Q: What does PBEsol on HSE06 geometries give for the Ti–Zr complex (Ti_Al–Zr_Al) in 2H-AlN (charge 0, spin 1, about Cs symmetry, nucleus: N with 2 Al at 1.83 Å, 1 Zr at 2.03 Å and 1 Ti at 2.10 Å, 2.1 Å from the atom with the most spin) (remark: the ground state is unsure)?
A: The a_iso(¹⁴N) is -2.91 MHz, the ¹⁴N dipolar HFCC A_dip (A∥ = A_iso + 2A_dip) is -0.97 MHz, the ¹⁴N NQCC is -1.02 MHz and the Voronoi spin population of the atom is 0.098 electrons.